{"compound": "Y3RhPt2Zn3", "space_group": "P-62m", "method": "DFT (r2SCAN)", "states at Fermi level with spin-orbit coupling [per eV per atom]": 0.55, "cohesive energy with spin-orbit coupling [eV/atom]": 4.50}
{"compound": "LaPd2PtSi", "space_group": "I4mm", "method": "DFT (r2SCAN)", "states at Fermi level with spin-orbit coupling [per eV per atom]": 0.53}
{"compound": "orthorhombic PtAuZn2", "space_group": "Pmm2, no. 25", "method": "DFT (r2SCAN)", "states at Fermi level with spin-orbit coupling [per eV per atom]": 0.26}
{"compound": "tetragonal Ba2AgIn3Sn4", "space_group": "P-4m2, no. 115", "method": "DFT (r2SCAN)", "states at Fermi level with spin-orbit coupling [per eV per atom]": 0.31}
{"compound": "NH4Te2·NH3", "space_group": "P1", "method": "r2SCAN+rVV10", "states at Fermi level with spin-orbit coupling [per eV per atom]": 0.12}
{"compound": "Ag2InSbSe4", "space_group": "I-4m2", "method": "DFT (r2SCAN)", "states at Fermi level with spin-orbit coupling [per eV per atom]": 0.23}
{"compound": "tetragonal MnIrZn2", "space_group": "P4/mmm, no. 123", "method": "DFT (r2SCAN)", "states at Fermi level with spin-orbit coupling [per eV per atom]": 0.45, "cohesive energy with spin-orbit coupling [eV/atom]": 3.42}
{"compound": "cubic CuNi2Te4", "space_group": "Fd-3m, no. 227", "method": "DFT (r2SCAN)", "states at Fermi level with spin-orbit coupling [per eV per atom]": 0.49}
{"compound": "orthorhombic AgPuO4", "space_group": "Cmmm, no. 65", "method": "DFT (r2SCAN)", "states at Fermi level with spin-orbit coupling [per eV per atom]": 0.12}
{"compound": "tetragonal BaIr2AsP", "space_group": "I4mm, no. 107", "method": "DFT (r2SCAN)", "states at Fermi level with spin-orbit coupling [per eV per atom]": 0.53}
{"compound": "monoclinic Li2Np3PuS6", "space_group": "C2/m, no. 12", "method": "DFT (r2SCAN)", "states at Fermi level with spin-orbit coupling [per eV per atom]": 0.26}
{"compound": "monoclinic Fe2Rh6Ir", "space_group": "C2/m, no. 12", "method": "DFT (r2SCAN)", "states at Fermi level with spin-orbit coupling [per eV per atom]": 1.05, "cohesive energy with spin-orbit coupling [eV/atom]": 5.29}
{"compound": "monoclinic HgAsP", "space_group": "Cm, no. 8", "method": "r2SCAN+rVV10", "states at Fermi level with spin-orbit coupling [per eV per atom]": 0.16}
{"compound": "orthorhombic Ba3Pt2Bi3", "space_group": "Cmcm, no. 63", "method": "r2SCAN+rVV10", "states at Fermi level with spin-orbit coupling [per eV per atom]": 0.39}
{"compound": "monoclinic Rh3SnTe5", "space_group": "P2/m, no. 10", "method": "DFT (r2SCAN)", "states at Fermi level with spin-orbit coupling [per eV per atom]": 0.38}
{"compound": "tetragonal Ta4FeSi", "space_group": "P4/mcc, no. 124", "method": "DFT (r2SCAN)", "states at Fermi level with spin-orbit coupling [per eV per atom]": 0.68, "cohesive energy with spin-orbit coupling [eV/atom]": 6.87}
{"compound": "Cu2SnTe3", "space_group": "Fdd2", "method": "r2SCAN+rVV10", "states at Fermi level with spin-orbit coupling [per eV per atom]": 0.08}
{"compound": "NdBi", "space_group": "Fm-3m", "method": "r2SCAN+rVV10", "states at Fermi level with spin-orbit coupling [per eV per atom]": 0.17}
{"compound": "cubic Li2PtAl", "space_group": "F-43m, no. 216", "method": "DFT (r2SCAN)", "states at Fermi level with spin-orbit coupling [per eV per atom]": 0.32, "cohesive energy with spin-orbit coupling [eV/atom]": 3.69}
{"compound": "MoIrPt", "space_group": "Imm2", "method": "DFT (r2SCAN)", "states at Fermi level with spin-orbit coupling [per eV per atom]": 0.73}
{"compound": "tetragonal RhPtGa2", "space_group": "P4/mmm, no. 123", "method": "DFT (r2SCAN)", "states at Fermi level with spin-orbit coupling [per eV per atom]": 0.30}
{"compound": "orthorhombic Pd4Te", "space_group": "Fdd2, no. 43", "method": "DFT (r2SCAN)", "states at Fermi level with spin-orbit coupling [per eV per atom]": 0.66}
{"compound": "cubic Co3Sn7", "space_group": "Im-3m, no. 229", "method": "DFT (r2SCAN)", "states at Fermi level with spin-orbit coupling [per eV per atom]": 0.33}
{"compound": "orthorhombic ScPt", "space_group": "Pnma, no. 62", "method": "DFT (r2SCAN)", "states at Fermi level with spin-orbit coupling [per eV per atom]": 0.58, "cohesive energy with spin-orbit coupling [eV/atom]": 5.86}
{"compound": "monoclinic La6IrP2Se3", "space_group": "C2/m, no. 12", "method": "r2SCAN+rVV10", "states at Fermi level with spin-orbit coupling [per eV per atom]": 0.46}
{"compound": "tetragonal Ba2PtZn7", "space_group": "P-4m2, no. 115", "method": "DFT (r2SCAN)", "states at Fermi level with spin-orbit coupling [per eV per atom]": 0.58}
{"compound": "rhombohedral Cs2Cu2PuO6", "space_group": "R-3m, no. 166", "method": "DFT (r2SCAN)", "states at Fermi level with spin-orbit coupling [per eV per atom]": 0.24}
{"compound": "RhPt6Ag", "space_group": "P4/mmm", "method": "DFT (r2SCAN)", "states at Fermi level with spin-orbit coupling [per eV per atom]": 0.99}
{"compound": "monoclinic Hf6C2ON3", "space_group": "C2/m, no. 12", "method": "DFT (r2SCAN)", "states at Fermi level with spin-orbit coupling [per eV per atom]": 0.20, "cohesive energy with spin-orbit coupling [eV/atom]": 7.50}
{"compound": "AgAu4Sn", "space_group": "C2/m", "method": "DFT (r2SCAN)", "states at Fermi level with spin-orbit coupling [per eV per atom]": 0.31}
{"compound": "Fe4Pd2Pt3", "space_group": "C2/m", "method": "DFT (r2SCAN)", "states at Fermi level with spin-orbit coupling [per eV per atom]": 0.66}
{"compound": "La3IrAg", "space_group": "P-1", "method": "DFT (r2SCAN)", "states at Fermi level with spin-orbit coupling [per eV per atom]": 0.89}